DFT results

Task: estimate the GGA-PBEsol result for ThLi2GeSe3S (space group Pm) (remark: doubtful: the cell and its end members may not have kept one structure).
Answer: mixing energy relative to Li2ThGeSe4 and Li2ThGeS4 in the P2/m structure -7.231 meV/atom